DFT results

| Formula | Symmetry | System | Functional | Remark | Average outward displacement of the defect's nearest neighbors [Å] | Maximum displacement of a host atom from its unrelaxed position [Å] |
|---|---|---|---|---|---|---|
| Zr6AuGa | Pm-3, #200 | neutral Ga vacancy defect, supercell of 32 atoms | DFT-r2SCAN | - | 0.036 | 0.037 |
| MgCd2Zn3Te6 | Pm, #6 | neutral Te vacancy defect (site 2 of 6), supercell of 24 atoms | DFT-HSE06 | - | -0.180 | 1.834 |
| Co2Ag3Cu2 | Cm, #8 | neutral Ag antisite on the Co site (next to 5 Ag, 2 Co and 5 Cu), supercell of 35 atoms | DFT-PBEsol | - | 0.075 | 0.176 |
| Ca6Sn2O | Fm-3m, #225 | neutral O vacancy defect, supercell of 36 atoms | DFT-r2SCAN | - | 0.080 | 0.080 |
| TaMoS4 | P1, #1 | neutral Ta vacancy defect, supercell of 36 atoms | r2SCAN+D3(BJ) | - | 0.035 | 0.127 |
| Hf5Al11 | P4mm, #99 | neutral Al vacancy defect (site 4 of 7), supercell of 32 atoms | DFT-r2SCAN | - | -0.016 | 0.067 |
| BaMg2LaCo | P4/mmm, #123 | neutral Mg vacancy defect, supercell of 30 atoms | DFT-r2SCAN | - | 0.098 | 0.617 |
| Pt3SeS3Te2 | P3m1 | neutral Te vacancy (site 2 of 2), 36-atom cell | r2SCAN+D3(BJ) | - | 0.022 | 0.078 |
| Cu3SbSe4 | P-43m, #215 | neutral Cu vacancy defect, supercell of 32 atoms | DFT-r2SCAN | - | -0.057 | 0.083 |
| BaPtIrGe2 | I-4m2, #119 | neutral Ir vacancy defect, supercell of 25 atoms | DFT-PBEsol | - | -0.283 | 0.295 |
| BaIrZnIn | R3m, #160 | neutral Ba vacancy defect, supercell of 32 atoms | DFT-r2SCAN | - | 0.014 | 0.333 |
| Mo12Ir2PtAl | Pmm2, #25 | neutral Ir antisite on the Mo site (next to 4 Ir and 10 Mo), supercell of 32 atoms | DFT-r2SCAN | - | -0.020 | 0.121 |
| V2Ru | P-3m1, #164 | neutral vanadium vacancy defect (next to 8 V), supercell of 36 atoms | DFT-r2SCAN | - | -0.042 | 0.049 |
| WSn3S5Se3 | Cm, #8 | neutral W antisite on the Sn site (next to 5 S and 1 Se), supercell of 24 atoms | DFT-r2SCAN | - | -0.168 | 0.376 |
| Cr4SnSe8 | R-3m, #166 | neutral Se vacancy defect (site 2 of 2), supercell of 26 atoms | DFT-PBEsol | doubtful: the cells may differ in a second way, such as a distortion that only some of them made, so their differences needn't come from the stated change | 0.106 | 1.221 |
| Mg3Pt2PdGa3 | P31m, #157 | neutral Ga vacancy defect, supercell of 27 atoms | DFT-r2SCAN | - | 0.231 | 0.349 |
| Pu4SeS3 | Pm-3m | neutral Pu vacancy (next to 6 S), 32-atom cell | DFT-PBEsol | - | 0.048 | 0.048 |
| Ti8Sn | I4/mmm, #139 | neutral Ti vacancy defect (next to 1 Sn and 11 Ti), supercell of 27 atoms | DFT-r2SCAN | - | 0.028 | 0.104 |
| WMo11 | Immm, #71 | neutral Mo vacancy defect (site 5 of 5), supercell of 24 atoms | DFT-r2SCAN | - | -0.017 | 0.022 |
| W3ReS4Se4 | Pmm2, #25 | neutral Se antisite on the W site (site 1 of 3), supercell of 24 atoms | r2SCAN+rVV10 | - | 0.179 | 0.463 |
| PuOsB4 | Cmmm, #65 | neutral B vacancy defect (site 3 of 3), supercell of 24 atoms | DFT-PBEsol | not the ground state | -0.013 | 0.135 |
| WMo3Se6Te2 | P-6m2, #187 | neutral W antisite on the Mo site (site 1 of 2), supercell of 36 atoms | r2SCAN+rVV10 | - | -0.003 | 0.005 |
| InGa3Al3Sb7 | Imm2, #44 | neutral Al antisite on the Ga site (site 3 of 3), supercell of 28 atoms | DFT-r2SCAN | - | 0.009 | 0.010 |
| AgIn3As2Se2 | P-4m2, #115 | neutral Ag vacancy defect, supercell of 32 atoms | DFT-r2SCAN | - | -0.163 | 0.163 |
| K2IrO4 | C2/m, #12 | neutral Ir vacancy defect, supercell of 28 atoms | DFT-r2SCAN | - | 0.323 | 0.410 |
| Ga2Al4As3Sb3 | P3m1, #156 | neutral Ga antisite on the As site (next to 1 Al and 3 Ga), supercell of 48 atoms | DFT-r2SCAN | - | 0.011 | 0.075 |
| sodium sulfite | P-3, #147 | neutral O vacancy defect, supercell of 36 atoms | DFT-r2SCAN | - | -0.225 | 0.231 |
| Sr2MoAlO6 | Fm-3m, #225 | neutral O vacancy defect, supercell of 40 atoms | DFT-r2SCAN | - | 0.029 | 0.130 |
| TiBiAl2O6 | R3, #146 | neutral O vacancy defect (site 2 of 2), supercell of 40 atoms | DFT-r2SCAN | - | 0.123 | 0.409 |
| Ga3P2As | C222, #21 | neutral Ga antisite on the P site (site 3 of 3), supercell of 24 atoms | DFT-r2SCAN | - | 0.069 | 0.105 |
| Ta2VFe3 | P6_3/mmc, #194 | neutral Fe vacancy defect, supercell of 36 atoms | DFT-r2SCAN | doubtful | -0.019 | 0.184 |
| Pb6Cd2SeTe7 | Pm, #6 | neutral Cd vacancy defect (next to 6 Te), supercell of 32 atoms | DFT-r2SCAN | - | 0.062 | 0.133 |